DFT results

amorphous InGaZnO4 (cooled at 270 K/ps), O atom (neighbours Ga at 1.81 Å (which has 4 O), In at 2.07 Å (6 O), In at 2.26 Å (6 O)), defect-free, quenched sample 1, 1 eV broadening, energy scale calibrated to ZnO's measured peak by r2SCAN with a full core hole (remark: such values missed their lab check; a learned potential made the glass) → onset of the O K-edge absorption (where the cross-section reaches 0.25 Mb) 531.57 eV, centroid of the O K-edge absorption (over 528 to 548 eV) 538.43 eV, peak energy of the O K-edge absorption (1st of 3 peaks) 533.2 eV, peak energy of the O K-edge absorption (2nd of 3 peaks) 537.1 eV, peak energy of the O K-edge absorption (3rd of 3 peaks) 540.4 eV